Simulation summary

At the r2SCAN+rVV10 level, the reaction B-O + CH3OH → B-OCH3 + H-O of one molecule with one B-O bond in borophosphosilicate glass with three B and two P to 14 Si (modelled as Si28B6P4O75) (at one 1.38 Å bond picked for a low transition state, with the attacked B bonded to 3 O, and the leaving O to 1 B and 1 Si at an angle of 127° to the bond) (remark: the glass is a bond-switching model) shows a zero-point contribution to the precursor-state energy (referenced to the gas-phase molecule and pristine glass) of 0.07 eV, a change in zero-point energy from the isolated gas molecule and empty glass to the transition state of -0.06 eV and a zero-point vibrational energy correction to the reaction energy (isolated molecule and bare glass as reactants) of 0.05 eV.
According to r2SCAN+rVV10, the reaction C-C + HBr → C-Br + H-C of one molecule with one C-C bond in hydrogenated amorphous carbon (a-C:H) with 36% H (modelled as C96H54) (at one 1.58 Å bond picked for a low transition state, with the attacked C bonded to 4 C, and the leaving C to 1 H and 2 C at angles of 110° and 125° to the bond) (remark: the glass is a bond-switching model; the molecule is no longer intact at the start) has a zero-point contribution to the precursor-state energy (referenced to the gas-phase molecule and pristine glass) of 0.17 eV.
According to r2SCAN+rVV10, the reaction Al-O + H2O → Al-OH + H-O of one molecule with one Al-O bond in amorphous LaAlO3 (at one 1.76 Å bond picked for a low transition state and for a low product, with the attacked Al bonded to 4 O, and the leaving O to 2 Al and 1 La at angles of 95° and 121° to the bond) (remark: a learned potential made the glass; other bonds change too; the energy may include a settling of the glass) has a zero-point contribution to the precursor-state energy (referenced to the gas-phase molecule and pristine glass) of 0.09 eV.
At the r2SCAN+rVV10 level, the reaction Ti-O + NH3 → Ti-NH2 + H-O of one molecule with one Ti-O bond in amorphous phase of SrTiO₃ (one site chosen for a low-lying TS, bond length 1.77 Å, attacked Ti neighbors: 5 O, leaving O neighbors: 1 Ti + 3 Sr, angles to the bond: 91°, 100°, 147°) (remark: a learned potential made the glass; other bonds change too) shows a zero-point contribution to the precursor-state energy (referenced to the gas-phase molecule and pristine glass) of 0.15 eV.
According to r2SCAN+rVV10, the reaction Si-CH3 + H2S → Si-SH + CH4 of one molecule with one Si-CH3 bond in Si₂₂C₂₂O₃₃H₆₆ supercell representing low-k OSG (SiCOH) with one terminal methyl per Si (representative 1.84 Å Si–C bond, attacked Si with O at 1.63, 1.63, 1.63 Å and C at 1.84 Å, leaving C bonded to 3 H and 1 Si, angles to the bond 111°, 111°, 111°) (remark: the glass is a bond-switching model) has a zero-point contribution to the precursor-state energy (referenced to the gas-phase molecule and pristine glass) of 0.06 eV, a change in zero-point energy from the isolated gas molecule and empty glass to the transition state of 0.04 eV and a zero-point energy correction to the energy of reaction (from the gas-phase molecule and the empty glass, with the by-product released as free gas) of 0.07 eV.
According to r2SCAN+rVV10, the reaction Si-H + H2S → Si-SH + H2 of one molecule with one Si-H bond in hydrogenated amorphous silicon, with 10% H (modelled as H12Si108) (at one 1.49 Å bond picked as typical, with the attacked Si bonded to 1 H and 3 Si, and the leaving H to 1 Si) (remark: a learned potential made the glass; other bonds change too; some cells of the glass have a lower form) has a zero-point contribution to the precursor-state energy (referenced to the gas-phase molecule and pristine glass) of 0.08 eV and a change in zero-point energy from the isolated gas molecule and empty glass to the transition state of 0.00 eV.
At the r2SCAN+rVV10 level, the reaction Ge-S + HBr → Ge-Br + H-S of one molecule with one Ge-S bond in amorphous phase of GeS₂ (single 2.35 Å bond picked for low TS energy, attacked Ge 2-fold coordinated by S, leaving S 2-fold coordinated by Ge, bond angle at that S 83°) (remark: a learned potential made the glass) shows a zero-point contribution to the precursor-state energy (referenced to the gas-phase molecule and pristine glass) of 0.03 eV, a change in zero-point energy from the isolated gas molecule and empty glass to the transition state of 0.02 eV and a zero-point vibrational energy correction to the reaction energy (isolated molecule and bare glass as reactants) of 0.07 eV.
At the r2SCAN+rVV10 level, the reaction Al-O + H2 → Al-H + H-O of one molecule with one Al-O bond in amorphous Al2SiO5 (at one 1.7 Å bond picked for a low transition state and for a low product, with the attacked Al bonded to 4 O, and the leaving O to 2 Al at an angle of 126° to the bond) (remark: a learned potential made the glass) shows a zero-point contribution to the precursor-state energy (referenced to the gas-phase molecule and pristine glass) of 0.13 eV.
According to r2SCAN+rVV10, the reaction Si-O + NH3 → Si-NH2 + H-O of one molecule with one Si-O bond in amorphous phase of HfSiO₄ (one typical bond, r = 1.62 Å, θ(Si–O–Si) = 138°, nearest neighbors of attacked Si: 4 O, of leaving O: 2 Si) (remark: a learned potential made the glass; other bonds change too) has a zero-point contribution to the precursor-state energy (referenced to the gas-phase molecule and pristine glass) of 0.18 eV, a change in zero-point energy from the isolated gas molecule and empty glass to the transition state of -0.01 eV and a zero-point vibrational energy correction to the reaction energy (isolated molecule and bare glass as reactants) of 0.14 eV.
At the r2SCAN+rVV10 level, the reaction Si-O + H2S → Si-SH + H-O of one molecule with one Si-O bond in SiO₂ (amorphous, Si:OH = 6:1, model formula Si₃₆O₇₅H₆) (one typical bond, r = 1.61 Å, θ(Si–O–Si) = 150°, nearest neighbors of attacked Si: 4 O, of leaving O: 2 Si) (remark: the glass is a bond-switching model) shows a zero-point contribution to the precursor-state energy (referenced to the gas-phase molecule and pristine glass) of 0.05 eV, a change in zero-point energy from the isolated gas molecule and empty glass to the transition state of 0.11 eV and a zero-point vibrational energy correction to the reaction energy (isolated molecule and bare glass as reactants) of 0.14 eV.
According to r2SCAN+rVV10, the reaction Si-N + H2S → Si-SH + H-N of one molecule with one Si-N bond in amorphous phase of Si₂N₂O (single representative site, d(Si–N) = 1.73 Å, attacked Si coordination: 1 O + 3 N, leaving N coordination: 3 Si, ∠Si–N–Si = 108° and 111° to the breaking bond) (remark: a learned potential made the glass) has a zero-point contribution to the precursor-state energy (referenced to the gas-phase molecule and pristine glass) of 0.10 eV.
At the r2SCAN+rVV10 level, the reaction Si-CH3 + HBr → Si-Br + CH4 of one molecule with one Si-CH3 bond in organosilica glass (SiCOH) with Si:CH3 = 3:1 (model composition Si₃₀C₁₀O₅₅H₃₀) (attack on Si bonded to 3 O and 1 C, cleaving one typical 1.83 Å bond to C that carries 3 H and 1 Si, at 110°, 110° and 112° to that bond) (remark: the glass is a bond-switching model) shows a zero-point contribution to the precursor-state energy (referenced to the gas-phase molecule and pristine glass) of 0.07 eV, a change in zero-point energy from the isolated gas molecule and empty glass to the transition state of 0.04 eV and a zero-point energy correction to the energy of reaction (from the gas-phase molecule and the empty glass, with the by-product released as free gas) of 0.08 eV.
According to r2SCAN+rVV10, the reaction Zr-O + H2 → Zr-H + H-O of one molecule with one Zr-O bond in amorphous phase of Zr₂Al₂O₇ (one typical site: 2.17 Å bond, attacked Zr with 7 O neighbors, leaving O with 1 Al and 2 Zr neighbors, angles to the bond 97° and 107°) (remark: a learned potential made the glass) has a zero-point contribution to the precursor-state energy (referenced to the gas-phase molecule and pristine glass) of 0.19 eV.
At the r2SCAN+rVV10 level, the reaction Si-O + H2 → Si-H + H-O of one molecule with one Si-O bond in amorphous phase of Hf₂Si₂O₅N₂ (at one 1.64 Å bond selected for its low-energy transition state, attacked Si coordinated to 3 O and 1 N, leaving O to 1 Si and 2 Hf at 90° and 138° to that bond) (remark: a learned potential made the glass) shows a zero-point contribution to the precursor-state energy (referenced to the gas-phase molecule and pristine glass) of 0.09 eV.
At the r2SCAN+rVV10 level, the reaction Si-CH3 + H2S → Si-SH + CH4 of one molecule with one Si-CH3 bond in a-SiC:H (42 at.% H, Si₄₀C₄₄H₆₀) (at a representative 1.86 Å Si–C bond, with the attacked Si coordinated by 4 C, and the leaving C by 3 H and 1 Si at 107°, 113° and 114° to that bond) (remark: the glass is a bond-switching model) shows a zero-point contribution to the precursor-state energy (referenced to the gas-phase molecule and pristine glass) of 0.07 eV and a zero-point energy correction to the energy of reaction (from the gas-phase molecule and the empty glass, with the by-product released as free gas) of 0.07 eV.